HISS+SOC predicts that SnZn3S4 (space group P-43m) has a computed band gap of 1.37 eV.

hybrid DFT (HSE06) predicts that the (100) surface of LaAg4Al2 (space group I4/mmm) (10.4 Å film) has a computed band gap of 0.00 eV.

DFT (LDA) predicts that tetragonal thallium monosulfide (space group I4/mcm) has a computed band gap of 0.46 eV. Experimentally, TlS (I4/mcm) has a band gap of 0.9 eV.

GW (G₀W₀@PBE) gives Cd3Zn3TeS3Se2 (space group Cm) a computed band gap of 1.47 eV.

hybrid DFT (HSE06) predicts that Sr2Au (space group Pnnm) has a computed band gap of 0.00 eV.

MVS gives a two-dimensional (2D) nanosheet of TaMoS3Se (space group Cm) (1L) a computed band gap of 0.00 eV.

DFT (r2SCAN) gives Mg5STe3Se (space group Cm) a computed band gap of 2.50 eV.

hybrid DFT (HSE06) predicts that CaRhCoP2 (space group I-4m2) has a computed band gap of 0.00 eV.

DFT (PBEsol) gives the (0001) face of Co2Se3 (cobalt sesquiselenide) (space group R-3c) (7.7 Å slab) a computed band gap of 0.00 eV.

evGW0@r2SCAN gives a sheet of SbSeCl (space group P63mc) (1 layer) a computed band gap of 2.72 eV.

DFT (r2SCAN) gives the (010) face of Ga2Ti2O7 (space group P21/c) (14.7 Å slab) a computed band gap of 3.45 eV.

hybrid DFT (HSE06) gives the (11-20) surface of In4GaAsSb4 (space group R3m) (4.5 Å film) a computed band gap of 1.68 eV.

hybrid DFT (HSE06) gives CoPt5Ni4 (space group P4/mmm) a computed band gap of 0.00 eV.

HISS gives Sc4Cu3Ag3 (space group Amm2) a computed band gap of 0.00 eV.

MGGAC predicts that the (110) face of MgSc2Hf (space group P4/mmm) (9.0 Å slab) has a computed band gap of 0.00 eV.

DFT (PBEsol) predicts that the (11-20) face of CuGeAsS (space group R3m) (5.7 Å slab) has a computed band gap of 0.00 eV.